Task: estimate the r2SCAN+U result for ZnVP2O7 (No. 14).
Answer: B_0 130 GPa

Q: What does DFT-r2SCAN give for HfZr3Nb8 (No. 160)?
A: The B_0 is 143 GPa.